| crystal | space group | theory | E_vac − E_VBM [eV] |
|---|---|---|---|
| rhombohedral Bi₆IrO₁₂(112̄0) | R3̄ | r²SCAN | 4.60 |